Computed values

## near-interface V_Si in the Si(001)/SiO2 system, interface model 3, 3.3 Å into the Si from interface 2, at a site bonded to 4 Si
hybrid DFT (HSE06) results
remark: one site in one model; a metastable level; a nearby site is lower; a lower state of another sort isn't counted; the defect moves or rebonds away from this site; includes a wider rearrangement of the stack; this method missed its lab check
transition level above valence band of Si (0/-2): 0.92 eV
transition level above valence band of Si (-1/-2): 0.61 eV
transition level below conduction band of Si (-1/-2): 0.51 eV
transition level above valence band of amorphous SiO2 (-1/-2): 4.76 eV
transition level below conduction band of amorphous SiO2 (-1/-2): 2.71 eV

## interstitial O near the interface of HfO2/SiO2 on Si(110), 0.7 Å into the amorphous SiO2 from interface 3, the second interface of SiO2 with HfO2, bonded to 1 Hf + 1 O at charge 0, bonded to 3 Hf at charge -2
TASK results
remark: one site in one model; one charge is only metastable; a lower state of another sort isn't counted; the same calculation in HSE06 missed its lab check
transition level above valence band of Si (0/-1): -1.90 eV

## missing N atom near the interface of a Si4O5N2 film on Si(001), within a-Si4O5N2, 3.4 Å beyond interface 1, first shell of 3 Si
TASK results
remark: one site in one model; the defect moves or rebonds away from this site; includes a wider rearrangement of the stack; the same calculation in HSE06 missed its lab check
transition level above valence band of Si (+1/0): 0.54 eV

## N vacancy with added 2 H near the interface of Si3N4 on Si(001), 0.1 Å from interface 1 on the Si side
DFT (r2SCAN) results
remark: one site in one model; one charge is only metastable; the same calculation in HSE06 missed its lab check
transition level above valence band of Si (0/-1): 0.97 eV